DFT results

Calculations on Si substituting for Ni at the coincidence interface of Si-terminated NiSi2(111) with Ta-terminated WC-type TaN(0001) (Γ = 1/0.88 nm⁻² (antisite atoms), 7:12 surface-cell registry, azimuthal rotation 10.9°, TaN strained -1% and -1%) with RPBE (remark: the same calculation in r2SCAN missed its lab check; an idealized interface, with no sites tried inside the TaN; the conductor would break within itself first) yield a change in work of separation per antisite atom from the Rice–Wang model, antisite on the TaN fracture surface, negative for embrittlement of -0.28 eV. With DFT (PBEsol), we obtain for Si substituting for Ni at the coincidence interface of Si-terminated NiSi2(111) with O-terminated α-quartz SiO2(0001) (Γ = 1/0.88 nm⁻² (antisite atoms), 7:4 surface-cell registry, azimuthal rotation 19.1°, SiO₂ strained 2.4% and 2.4%) (remark: the same calculation in r2SCAN missed its lab check; an idealized interface, with no sites tried inside the SiO2; the partner has distorted; the conductor would break within itself first; the bare oxygen-rich face may have a lower form) a change in work of separation per antisite atom from the Rice–Wang model, antisite on the NiSi₂ fracture surface, negative for embrittlement of -1.35 eV.